formula & symmetry & theory & result \\
\hline
K4Sn3Se8 & Ccce & r2SCAN+SOC & VB spin splitting 0.00 meV; spin-splitting parameter α of the valence band 0.00 eV Å; SOC-induced conduction-band spin splitting 0.00 meV; conduction-band spin-splitting coefficient α 0.00 eV Å \\
BaO4SrZr & #107 & r2SCAN+SOC & VB spin splitting 0.00 meV; spin-splitting parameter α of the valence band 0.05 eV Å; SOC-induced conduction-band spin splitting 0.00 meV \\